DFT results

| crystal | symmetry | case | method | relative volume change [%] |
|---|---|---|---|---|
| CdMgO4Pb2 | P4mm | at 4 GPa | rev-vdW-DF2 | -11.46 |